{"compound": "ScFeSi", "space_group": "P4/nmm", "method": "DFT (LDA)", "density of states within about 0.4 eV of the Fermi level [states/eV per atom]": 0.802}
{"compound": "4Hb-TaS2", "system": "I incorporated on the S sublattice (I(S)) (site 1 of 2), 1 out of 24", "method": "v2-sregTM", "density of states within about 0.4 eV of the Fermi level [states/eV per atom]": 0.542}
{"compound": "Ni3Fe5Mn2", "space_group": "P2/m, #10", "system": "neutral Ni-on-Mn antisite (Ni(Mn)), 40 atoms per supercell", "method": "DFT-PBEsol", "remark": "doubtful", "density of states within about 0.4 eV of the Fermi level [states/eV per atom]": 1.062, "spin polarisation near the Fermi level [%]": -6.46, "net spin moment of the cell [μB]": 36.85, "largest spin moment on one atom [μB]": 2.490}
{"compound": "AlIr2NbCa", "space_group": "I-4m2, #119", "system": "Ge incorporated on the Al sublattice (Ge(Al)), 1 out of 5", "method": "DFT (r2SCAN)", "density of states within about 0.4 eV of the Fermi level [states/eV per atom]": 0.697}
{"compound": "Al3Pt12Ta", "space_group": "P4/mmm, #123", "method": "DFT (r2SCAN)", "density of states within about 0.4 eV of the Fermi level [states/eV per atom]": 0.430}
{"compound": "Al3GaW3Ge2", "space_group": "C2, #5", "method": "r2SCAN+SOC", "density of states within about 0.4 eV of the Fermi level [states/eV per atom]": 0.327}
{"compound": "TiFe3C", "space_group": "Pm-3m", "method": "rMS-RPBEl", "density of states within about 0.4 eV of the Fermi level [states/eV per atom]": 0.539}
{"compound": "NiPtTa4", "space_group": "P4/mcc, #124", "method": "DFT-PBEsol", "density of states within about 0.4 eV of the Fermi level [states/eV per atom]": 0.878, "shear modulus (Hill average) [GPa]": 100.2, "Young's modulus (Hill average) [GPa]": 264.2, "elastic constant C11 [GPa]": 362.6, "elastic constant C12 [GPa]": 207.8, "elastic constant C13 [GPa]": 146.2}
{"compound": "CuPt6Hf", "space_group": "P4/mmm, #123", "system": "Mn incorporated on the Cu sublattice (Mn(Cu)), 1 out of 4", "method": "hybrid DFT (HSE06)", "density of states within about 0.4 eV of the Fermi level [states/eV per atom]": 0.587, "spin polarisation near the Fermi level [%]": 0.43, "largest spin moment on one atom [μB]": 4.432}
{"compound": "Fe2CoGe", "space_group": "F-43m", "system": "Cu substituting for Fe (next to 4 Fe and 4 Ge), 6.25% Cu", "method": "DFT-PBEsol", "density of states within about 0.4 eV of the Fermi level [states/eV per atom]": 0.658, "spin polarisation near the Fermi level [%]": -9.52, "net spin moment of the cell [μB]": 39.67, "largest spin moment on one atom [μB]": 2.617}
{"compound": "In2CoFeTi4", "space_group": "P-1, #2", "method": "hybrid DFT (HSE06)", "density of states within about 0.4 eV of the Fermi level [states/eV per atom]": 0.561}
{"compound": "Y4Au3Zn", "space_group": "P4/mmm", "system": "neutral Zn vacancy, 32-atom cell", "method": "DFT (LDA)", "density of states within about 0.4 eV of the Fermi level [states/eV per atom]": 0.774}
{"compound": "Al5Zn2Ba", "space_group": "Immm, #71", "method": "hybrid DFT (HSE06)", "density of states within about 0.4 eV of the Fermi level [states/eV per atom]": 0.233}
{"compound": "Ti6ZnBi", "space_group": "P-6m2", "system": "neutral Ti vacancy (site 2 of 2), 24-atom cell", "method": "MN15-L", "density of states within about 0.4 eV of the Fermi level [states/eV per atom]": 1.080}
{"compound": "Ag2IrF6", "space_group": "P-31m", "system": "Pb substituting for Ag, 1 in 6", "method": "DFT (LDA)", "density of states within about 0.4 eV of the Fermi level [states/eV per atom]": 0.680, "spin polarisation near the Fermi level [%]": -28.19, "largest spin moment on one atom [μB]": 0.500}
{"compound": "Ru6TaHf5", "space_group": "Immm, #71", "system": "neutral Ru-on-Hf antisite (Ru(Hf)) (site 2 of 3), 24 atoms per supercell", "method": "r2SCAN+rVV10", "density of states within about 0.4 eV of the Fermi level [states/eV per atom]": 0.488}